Simulation summary

With r²SCAN+rVV10, we obtain for a surface Si atom (bonded to Cl and 2 Si, and to Cl of the adsorbate; 2.0 Å below the adsorbate-free surface's top heavy atom) beside reacted Cl2 (split into 2 × Cl (on Si)) on Si(100)-(2×1), with one Cl on each dimer atom (coverage 0.85 per nm²) (remark: other products may be lower) a Si-Cl bond distance of 2.04 Å, a minimum Si–Si bond length of 2.32 Å, a longest Si–Si bond of 2.34 Å and an interatomic distance of the Si-Cl bond (substrate to adsorbate) of 2.07 Å.